Computed values

Sc6ZrSe8 [I4/mmm], neutral point defect Zr_{i}, 30-site supercell by LDA -> density of states within about 0.4 eV of the Fermi energy 0.538 states/eV per atom
monoclinic InTaO4 by TM -> calculated max. energy gap near EF 3.851 eV, calculated electronic gap between occupied and empty levels 3.851 eV
A15 Ta3Sn, point defect Ca_{Sn}, 1 of 8 replaced by PBEsol -> density of states within about 0.4 eV of the Fermi energy 0.949 states/eV per atom
Ga7AlN6P2 [Cm], S substituting for P (next to 1 Al and 3 Ga), 1 in 4 by PBEsol -> density of states within about 0.4 eV of the Fermi energy 0.116 states/eV per atom
SrMgZnGa2 [I-4m2], (100) surface, 4.4 Å film by r²SCAN -> mean nearest-neighbor separation 2.680 Å, vertical distance between the film's topmost and bottommost nuclei 3.666 Å, shortest interatomic distance 2.487 Å
BeHgGeSe4 [I-4], point defect Al_{Ge}, 1 of 5 replaced by PBEsol -> calculated max. energy gap near EF 0.879 eV, calculated electronic gap between occupied and empty levels 0.000 eV
La8As3PSe4 [R-3m], neutral P-on-As antisite, 32-atom cell by OFR2 -> density of states within about 0.4 eV of the Fermi energy 0.443 states/eV per atom
Rb2K2BeAs2 [R-3m] by HSE06 (remark: doubtful) -> mh* (harmonic average over directions) 1.753 m₀